Ag2CuNiIn4 (P-6m2), 1 + 1 superlattice
functional: SOGGA
formation energy from the elements: 0.06 eV atom⁻¹

ordered Hf0.5Zr0.5CuSn0.5Si0.5P (No. 25), superlattice with a 1 + 1 repeat
functional: r²SCAN
formation energy from the elements: -0.60 eV atom⁻¹

PtIn2 (No. 225)
functional: WC
formation energy from the elements: -0.49 eV atom⁻¹

BaZnO2 (No. 166)
functional: r²SCAN
formation energy from the elements: -2.13 eV atom⁻¹

ordered AgAl0.5Ga0.5O2 (No. 164), superlattice with a 1 + 1 repeat
functional: HSE
formation energy from the elements: -1.68 eV atom⁻¹

Ga3AsSb2 (No. 22)
functional: WC
remark: doubtful: it includes the strain energy of another functional's geometry
formation energy from the elements: 0.02 eV atom⁻¹

ZrCuSiP (No. 129)
functional: GGA-PBEsol
formation energy from the elements: -0.82 eV atom⁻¹

Y4AgAuMg2 (No. 123), superlattice with a 1 + 1 repeat
functional: PET-OMat-S (machine-learned potential)
formation energy from the elements: -0.31 eV atom⁻¹

ordered NiZr0.5Ti0.5 (No. 6), superlattice with a 1 + 1 repeat
functional: GGA-PBEsol
formation energy from the elements: -0.41 eV atom⁻¹

AgRhCo (No. 25)
functional: TM
remark: doubtful: it includes the strain energy of another functional's geometry
formation energy from the elements: 0.21 eV atom⁻¹

Co3Cu (Imm2)
functional: GGA-PBEsol
formation energy from the elements: 0.12 eV atom⁻¹

Cs2BaSrSb2 (Pmma), 2 + 2 superlattice
functional: GGA-PBEsol
formation energy from the elements: -0.79 eV atom⁻¹

W2IrRh (No. 51), superlattice with a 2 + 2 repeat
functional: r²SCAN
formation energy from the elements: -0.22 eV atom⁻¹

YbNi2As2 (No. 139)
functional: GGA-PBEsol
formation energy from the elements: -0.76 eV atom⁻¹

ordered ScHf2As0.5P0.5 (No. 12), superlattice with a 2 + 2 repeat
functional: GGA-PBEsol
formation energy from the elements: -0.74 eV atom⁻¹

TiV3 (No. 129)
functional: GGA-PBEsol
formation energy from the elements: 0.03 eV atom⁻¹